{"compound": "substitutional C on a Si site at the C54 TiSi₂(001)/N-terminated TiN(111) coincidence interface", "system": "substituting for Si 1.9 Å from the interface plane, one solute atom per 1.38 nm², matched at 7:19 surface cells, rotated by 4.2°, TiN strained by -3.1% and -3.6%, with a the shortest axis and c the longest", "method": "r2SCAN meta-GGA", "remark": "not checked against measurements; an idealized interface, with no sites tried inside the TiN; the solute relaxes over 1 Å off that site", "segregation energy from its most stable form, off the lattice sites beside an empty Si site, in bulk TiSi2 (negative if bound) [eV]": -2.66}